{"compound": "Mg4Si2O7(OH)2·H2O", "space_group": "Imm2", "method": "derived from the RPA on the volume (on r2SCAN's orbitals)", "density (RPA) [g cm⁻³]": 2.27}
{"compound": "BaYAuSe3", "space_group": "C2/m", "method": "derived from the RPA on the volume (on r2SCAN's orbitals)", "density (RPA) [g cm⁻³]": 6.13}